Task: estimate the DFT (PBEsol) result for neutral antisite Ta on the Se sublattice in TaInSe2 [P3m1, #156] (36-atom host supercell).
Answer: D(E) averaged from about 0.4 eV below to about 0.4 eV above EF 0.384 states/eV per atom

Q: What does DFT (PBEsol) give for As at the Ge position (site 2 of 2) in Si4CGe3 [Amm2, #38] (sublattice concentration 1/12)?
A: The D(E) averaged from about 0.4 eV below to about 0.4 eV above EF is 0.143 states/eV per atom.

Task: estimate the DFT (PBEsol) result for Ti3Rh5 [Pbam, #55].
Answer: D(E) averaged from about 0.4 eV below to about 0.4 eV above EF 0.537 states/eV per atom

Q: What does RPBE give for B2 AuZn?
A: The D(E) averaged from about 0.4 eV below to about 0.4 eV above EF is 0.245 states/eV per atom.

Task: estimate the DFT (PBEsol) result for P at the C position in TiTaC2 [R-3m, #166] (sublattice concentration 1/14).
Answer: D(E) averaged from about 0.4 eV below to about 0.4 eV above EF 0.310 states/eV per atom

Task: estimate the DFT (PBEsol) result for cubic SnP.
Answer: D(E) averaged from about 0.4 eV below to about 0.4 eV above EF 0.322 states/eV per atom

Task: estimate the r2SCAN meta-GGA result for a neutral C interstitial in Nb2AlC MAX phase [P63/mmc] (32-atom cell).
Answer: D(E) averaged from about 0.4 eV below to about 0.4 eV above EF 0.351 states/eV per atom

Task: estimate the DFT-LDA result for ordered SnSSe0.5Te0.5 [P3m1, #156] (+1% biaxial strain in the (0001) plane, indexed on the ordered cell).
Answer: D(E) averaged from about 0.4 eV below to about 0.4 eV above EF 0.247 states/eV per atom

Q: What does DFT (PBE) give for Zr4WC5 [R-3m, #166]?
A: The D(E) averaged from about 0.4 eV below to about 0.4 eV above EF is 0.241 states/eV per atom.

Task: estimate the r2SCAN+rVV10 result for P at the N position (site 3 of 4) in Hf8N5 [P-4m2, #115] (sublattice concentration 1/10).
Answer: D(E) averaged from about 0.4 eV below to about 0.4 eV above EF 0.434 states/eV per atom

Q: What does r2SCAN+SOC give for a neutral Ti-on-Hf antisite in HfZrTiN3 [Imm2] (30-atom cell)?
A: The D(E) averaged from about 0.4 eV below to about 0.4 eV above EF is 0.396 states/eV per atom.

Task: estimate the DFT (PBE) result for cubic Laves phase LaIr2 (remark: doubtful: the average over energy may be far from the value at the Fermi level itself, and can even change the other way).
Answer: D(E) averaged from about 0.4 eV below to about 0.4 eV above EF 0.709 states/eV per atom

Q: What does DFT (PBEsol) give for Zr substituting for Y in YCuAsP [P4/nmm] (1 in 8)?
A: The D(E) averaged from about 0.4 eV below to about 0.4 eV above EF is 0.182 states/eV per atom.

Q: What does DFT (PBE) give for Zr substituting for Nb in TaNbRu5Co [Immm] (1 in 4)?
A: The D(E) averaged from about 0.4 eV below to about 0.4 eV above EF is 1.152 states/eV per atom.

Task: estimate the DFT-LDA result for a neutral Hg vacancy in B2 LiHg (32-atom host supercell).
Answer: D(E) averaged from about 0.4 eV below to about 0.4 eV above EF 0.314 states/eV per atom

Q: What does rev-vdW-DF2 give for Br at the Se position (site 3 of 3) in TiMo3Se3Te5 [P3m1, #156] (sublattice concentration 1/9)?
A: The D(E) averaged from about 0.4 eV below to about 0.4 eV above EF is 0.364 states/eV per atom.

Q: What does DFT (PBEsol) give for Ni substituting for Ir in C15 YIr2 [Fd-3m] (1 in 16)?
A: The D(E) averaged from about 0.4 eV below to about 0.4 eV above EF is 0.708 states/eV per atom.

Q: What does DFT (PBE) give for the (100) PtPdSi2 surface [Pmn21, #31] (t_film = 5.3 Å)?
A: The D(E) averaged from about 0.4 eV below to about 0.4 eV above EF is 0.440 states/eV per atom.

Task: estimate the optB86b-vdW result for rock-salt HfN.
Answer: D(E) averaged from about 0.4 eV below to about 0.4 eV above EF 0.302 states/eV per atom

Q: What does r2SCAN+rVV10 give for N at the C position (next to 2 Hf and 4 Ta) in HfTaC2 [P4/mmm, #123] (doped with 6.25% nitrogen)?
A: The D(E) averaged from about 0.4 eV below to about 0.4 eV above EF is 0.229 states/eV per atom.

Q: What does DFT (PBEsol) give for Sn2Si2CGe3 [Pm]?
A: The D(E) averaged from about 0.4 eV below to about 0.4 eV above EF is 0.084 states/eV per atom, the polycrystalline shear modulus in the Voigt-Reuss-Hill approximation is 49.32 GPa, the Young's modulus E in the Hill approximation is 122.4 GPa, the Poisson's ratio (Hill) is 0.241 and the HV (empirical estimate) is 7.448 GPa.

Q: What does r2SCAN+SOC give for ordered TiTa0.5Nb0.5Si2 [Pmm2, #25]?
A: The D(E) averaged from about 0.4 eV below to about 0.4 eV above EF is 0.465 states/eV per atom.

Task: estimate the DFT (PBEsol) result for a neutral Ti vacancy (site 2 of 4) in Ti3CN2 [C2/m, #12] (36-atom host supercell).
Answer: D(E) averaged from about 0.4 eV below to about 0.4 eV above EF 0.286 states/eV per atom

Task: estimate the DFT (PBE) result for B2 RhAl.
Answer: D(E) averaged from about 0.4 eV below to about 0.4 eV above EF 0.303 states/eV per atom